crystal & symmetry & case & functional & adsorption energy of F by a learned potential, on a structure that it relaxed and DFT didn't [eV] \\
\hline
B$_6$Co$_{20}$Mn$_3$(111) surface & Fm$\bar{3}$m, no. 225 & slab: large & learned potential, on a structure that it relaxed and DFT didn't & -0.674 \\